DFT results

Crystal, Symmetry, System, Method, Remark, Result
B3 Ga2 P5, No. 44, -, HSE06@PBE, -, calculated band gap 1.09 eV
ordered Ge2PBr0.5Cl0.5, -, "atomically thin sheet, uniaxial strain ε_yy = +3%, y in-plane and ⊥ shortest lattice vector", DFT (LDA), doubtful, electron affinity 4.49 eV
Nb1 P1, No. 187, P = 2.5 GPa, WC, -, density of states within about 0.2 eV of the Fermi level 0.247 states/eV per atom; mean Fermi velocity 3.243 10⁵ m/s
As1 Li1 N4 Na1 P1, No. 82, -, DFT-PBEsol, -, lowest optical phonon at the zone centre (negative if imaginary) 168.3 cm⁻¹
Mo1 O9 W2, No. 65, (001) in-plane biaxial strain of +2.4%, HSE06@PBE, -, calculated smallest direct gap 2.359 eV
S1 Sb2 Se1 Te1, -, "atomically thin sheet, biaxially strained in plane by +1.5%", HSE06@PBE, doubtful, electron affinity 4.19 eV
ordered Cd0.5Mg0.5Cl2, -, atomically thin sheet, DFT (LDA), -, ionization energy 8.28 eV
Bi1 Hf2 K1 O6, No. 38, -, PBE+SOC, -, calculated band gap 2.92 eV
F6 Li1 Rb2 Rh1, No. 164, -, DFT-PBEsol, -, density 4.243 g/cm³; mean distance to the nearest neighbour 2.181 Å; lattice constant a 5.915 Å; lattice constant c 5.100 Å; mean distance from the F site to its 2 nearest neighbours 2.003 Å
C1 Mo1 Ti1, No. 156, -, DFT-r2SCAN, -, density of states within about 0.2 eV of the Fermi level 0.468 states/eV per atom; mean Fermi velocity 2.020 10⁵ m/s
Si1 W1, No. 187, -, DFT-PBEsol, -, lowest optical phonon at the zone centre (negative if imaginary) 330.6 cm⁻¹
Ca1 Li2 O4 Si1, No. 121, P = 2.5 GPa, DFT-PBEsol, -, calculated band gap 5.52 eV
double perovskite Sr2AlSbO6, -, -, PBE+D4, -, volume 12.2 Å³/atom
Al2 N1 P1, No. 156, "+2.4% equibiaxial strain in (10-10), other strain components zero", DFT (LDA), -, calculated band gap 0.00 eV
Cl1 Cu1 Lu1 N1, No. 156, -, DFT-HSE06, -, calculated band gap 3.14 eV
AlB3N4, Imm2, at 4.5 GPa, GFN1-xTB (tight binding), -, volume 9.5 Å³/atom